- Al(CH3)3 on CH3-precovered Mo(110) (7.1 CH3/nm²), cell cross-section 1.12 nm^2: RPBE//rev-vdW-DF2 (remark: the same calculation in rev-vdW-DF2 missed its lab check on clean surfaces; an adsorbed state may be short-lived; it binds differently on the clean surface) change in adsorption energy relative to the clean surface (positive = weaker binding) 0.83 eV
- Co(Me-amd)2 adsorbed on Co/Si-terminated CoSi(100) precovered with 6.4 Cl per nm², 1.56 nm² cell, Me-amd: N,N'-dimethylacetamidinate: RPBE//rev-vdW-DF2 (remark: the same calculation in rev-vdW-DF2 missed its lab check on clean surfaces; it binds differently on the clean surface) change in adsorption energy relative to the clean surface (positive = weaker binding) 4.12 eV
- AlI3 adsorbed on Al-terminated θ-CuAl2(001) precovered with 3.8 (Cp) per nm², 1.83 nm² cell: r²SCAN+rVV10//rev-vdW-DF2 (remark: the same calculation in rev-vdW-DF2 missed its lab check on clean surfaces; the surface itself rearranges; an adsorbed state may be short-lived; the search may have missed a lower arrangement of the layer; the clean surface's cell may differ in width; it binds differently on the clean surface) change in adsorption energy relative to the clean surface (positive = weaker binding) 0.57 eV
- atomic H adsorbed on Rh(111) precovered with 2.5 (Cp) per nm², 1.57 nm² cell: optB88-vdW//rev-vdW-DF2 (remark: the same calculation in rev-vdW-DF2 missed its lab check on clean surfaces; the clean surface's cell may differ in width) change in adsorption energy relative to the clean surface (positive = weaker binding) 0.07 eV
- TiF4 adsorbed on the Ti-precovered Si-terminated C54-TiSi2(111) surface (17.6 Ti/nm²), cell cross-section 1.36 nm^2: rev-vdW-DF2 (remark: this method missed its lab check on clean surfaces; the program warned about an electronic state; it binds differently on the clean surface) change in adsorption energy relative to the clean surface (positive = weaker binding) -4.36 eV
- NH2NH adsorbate on Ir(111) with an existing adlayer of 1.2 C5H4Me per nm², cell cross-section 1.61 nm^2: RPBE//rev-vdW-DF2 (remark: the same calculation in rev-vdW-DF2 missed its lab check on clean surfaces; the clean surface's cell may differ in width) change in adsorption energy relative to the clean surface (positive = weaker binding) 0.35 eV
- CH3OH coadsorbed with EtCp on Ru(0001) (EtCp preadsorbed at 1.9 nm⁻²), cell cross-section 1.59 nm^2: RPBE//rev-vdW-DF2 (remark: the same calculation in rev-vdW-DF2 missed its lab check on clean surfaces; the clean surface's cell may differ in width; it binds differently on the clean surface) change in adsorption energy relative to the clean surface (positive = weaker binding) 0.14 eV
- AlCl3 adsorbed on Al-terminated RuAl(100) precovered with 3.1 (Cp) per nm², cell cross-section 1.61 nm^2: rev-vdW-DF2 (remark: this method missed its lab check on clean surfaces; an adsorbed state may be short-lived; the clean surface's cell may differ in width; it binds differently on the clean surface) change in adsorption energy relative to the clean surface (positive = weaker binding) 1.31 eV
- atomic H adsorbed on Ni/Si-terminated NiSi(111) precovered with 1.9 (Cp) per nm², cell cross-section 1.54 nm^2: r²SCAN+rVV10//rev-vdW-DF2 (remark: the same calculation in rev-vdW-DF2 missed its lab check on clean surfaces; the clean surface's cell may differ in width) change in adsorption energy relative to the clean surface (positive = weaker binding) 0.04 eV
- Ni(acac) adsorbed on Al/Ni-terminated NiAl(110) precovered with 12.8 Al per nm², 0.94 nm² cell, acac: acetylacetonate: rev-vdW-DF2 (remark: this method missed its lab check on clean surfaces; an adsorbed state may be short-lived; it binds differently on the clean surface) change in adsorption energy relative to the clean surface (positive = weaker binding) -1.75 eV
- Ir(CH2CHCH2)3 adsorbed on the mixed aluminum/iridium-terminated (110) face of IrAl already covered with 2.8 CH2CHCH2 species per square nanometer, cell cross-section 1.79 nm^2: rev-vdW-DF2 (remark: this method missed its lab check on clean surfaces; it binds differently on the clean surface) change in adsorption energy relative to the clean surface (positive = weaker binding) 0.10 eV
- N(CH3)2 adsorbed on Si-terminated tetragonal MoSi2(112) precovered with 15.7 Si per nm², 1.65 nm² cell: RPBE//rev-vdW-DF2 (remark: the same calculation in rev-vdW-DF2 missed its lab check on clean surfaces; the surface itself rearranges; the layer rearranges into a lower form than its reference; the search may have missed a lower arrangement of the layer; the layer is metastable; the clean surface's cell may differ in width) change in adsorption energy relative to the clean surface (positive = weaker binding) -0.26 eV